First-principles data

## C<sub>6</sub>Al<sub>2</sub>Cl<sub>10</sub>N<sub>2</sub>S<sub>4</sub> (P-1)
LDA results
remark: doubtful: it includes the strain energy of another functional's geometry
E<sub>f</sub>: -0.63 eV per atom

## GePtS<sub>3</sub>Se (Pm)
vdW-DF-cx results
calculated electronic band gap: 0.54 eV

## C<sub>12</sub>H<sub>10</sub>Se<sub>2</sub> (P2<sub>1</sub>/c)
r2SCAN+D4 results
E<sub>f</sub>: 0.16 eV per atom

## SnSSe (Pccm)
LDA results
energy difference ΔE with respect to the Ima2 arrangement having 71% dissimilar-atom pairs: 1.393 meV/atom

## LiGaCl<sub>4</sub> (I-4)
r²SCAN results
cell volume per atom: 26.5 Å³/atom

## Pb<sub>2</sub>Sn<sub>6</sub>Se<sub>7</sub>S (Cm), biaxially strained by -1% in the (010) plane
r2SCAN+rVV10 results
calculated electronic band gap: 0.64 eV

## ZnLa<sub>5</sub>S<sub>8</sub> (I-4)
r2SCAN+SOC results
calculated electronic band gap: 0.00 eV

## Hg<sub>2</sub>Zn<sub>3</sub>Se<sub>4</sub>Te (Imm2)
AK13 results
calculated E<sub>g</sub> (direct): 0.811 eV

## LaAuTe2 (Pnnm)
DD-RSH-CAM results
calculated E<sub>g</sub> (direct): 2.273 eV

## V<sub>3</sub>B<sub>4</sub> (Immm), +3% [001] uniaxial strain
r2SCAN+rVV10 results
calculated electronic band gap: 0.00 eV

## MgMnRu<sub>2</sub> (R-3m)
PET-OMat-S (machine-learned potential) results
θ<sub>D</sub> from elastic constants: 400.6 K

## Ta3Pb (I-42m), -3% biaxial strain in the (110) plane
PBEsol results
cell volume per atom: 19.2 Å³/atom